Compound	Symmetry	System	Functional	Remark	Result
Pt8Cu3Ag5	R-3m, #166	-	r2SCAN+rVV10	-	K0 205 GPa
TiSi39C40	Pm	(010) surface	RPBE	-	E_ads(C) from RPBE 2.64 eV
AgScHfSe2S2	P4122	-	HSE06	-	calculated direct band gap 1.60 eV; calculated band gap in the presence of spin-orbit coupling 1.51 eV; mass per unit volume 5.56 g/cm^3; energy above the convex hull of competing phases 1 meV per atom
Zr3TiSn4O12	R-3, #148	-	r²SCAN	-	mass per unit volume 4.65 g/cm^3; energy above the convex hull of competing phases 113 meV per atom; cohesive energy 6.07 eV/atom
NaCdP	Pnma	elements: metals	r²SCAN	-	ΔE for the lowest-energy site swap of two unlike atoms 1.08 eV
Zr3Te2	I4/mmm, #139	(001) surface	optB86b-vdW	-	E_vac − EF 4.29 eV
MgZn2Ge6As8	P4_332, #212	-	r²SCAN	-	volume per atom 23.3 Å^3/atom
Ir2FeGa	Fm-3m, #225	(111) surface	r²SCAN	-	surface energy 2.32 J/m^2
CaP2O6N2H6	P21/c	(100) surface	r2SCAN+rVV10	-	surface energy 0.75 J/m^2
NaTa11B4Bi2	Pmmm, #47	-	r²SCAN	-	mass per unit volume 13.85 g/cm^3; cohesive energy 6.94 eV/atom; density of states at the Fermi energy 0.394 per eV per atom
Ir2Au4Be2Al	I4/mmm	-	r²SCAN	-	shear modulus 57 GPa; Young's modulus 155 GPa
Nb4N5	I4/m, #87	(001) surface	PBEsol	-	surface energy 1.41 J/m^2
Sr12Ge3SiO8	P4_2/nmc, #137	(101) surface	r²SCAN	may be polar	surface energy 0.68 J/m^2
CdZn2O3	R3m, #160	-	r2SCAN+rVV10	-	magnetic moment per atom 0.00 Bohr magnetons per atom
Ba2Ca2Cu2Ga2O6SeS	Pmma	-	r²SCAN	-	K0 100 GPa
LaNb3O9	P-3c1, #165	-	r²SCAN	-	mass per unit volume 5.16 g/cm^3; energy above the convex hull of competing phases 52 meV per atom; cohesive energy 6.84 eV/atom
Bi2Sn2O7	Cc	-	r²SCAN	-	electronic contribution to the dielectric constant from r2SCAN 4.96
Ge5As2Te8	P-3m1, #164	-	r2SCAN+D4	-	volume per atom 26.9 Å^3/atom
RhPd3In3Ga	P4/nmm, #129	(113) surface	r²SCAN	-	surface energy 0.92 J/m^2
ordered Sr0.25Ca0.75Se	Pm-3m, #221	-	r2SCAN+rVV10	-	E_f -2.33 eV/atom
CsGaSe2	I-42d, #122	-	r²SCAN	-	E_f -1.09 eV/atom
SrLa2IrO6	P2_1/c, #14	(100) surface	r²SCAN	-	surface energy 1.09 J/m^2
Pd5B2	C2/c	-	PBEsol	-	K0 221 GPa
KMnS2	P-1, #2	-	r²SCAN	-	maximum local moment m_max 3.65 μ_B; magnetisation μ0M 0.00 T; ferromagnetic stabilization energy relative to the lowest competing magnetic order -52.3 meV per magnetic atom
Ir5Si4	P-1, #2	(110) surface	r²SCAN	-	surface energy 1.77 J/m^2
Ca8MgCd3As4Te6	P3m1, #156	-	r2SCAN+rVV10	-	mass per unit volume 4.70 g/cm^3; energy above the convex hull of competing phases 2 meV per atom; cohesive energy 3.74 eV/atom
Co2FeN3	Imm2	-	r²SCAN	-	E_f 0.05 eV/atom
Zn2GeO4	R-3	(3-1-21) surface	r²SCAN	-	surface energy 1.12 J/m^2
Ba2Sr2Ta3NbO14	Cm, #8	(001) surface	r²SCAN	-	surface energy 0.68 J/m^2
ordered Cd0.8Zn0.2S	R3m, #160	(11-20) surface	r²SCAN	-	ionization potential (IP) 6.23 eV
antiperovskite Na3OCl	-	-	an optimally tuned hybrid	-	calculated band-gap energy 5.17 eV
TiWCo6	Fm-3m, #225	(110) surface	r²SCAN	-	surface energy 2.86 J/m^2